[PBEsol+D3(BJ)] CsH2I (Pmmn) (remark: without LO-TO splitting): highest zone-center phonon = 3944 cm-1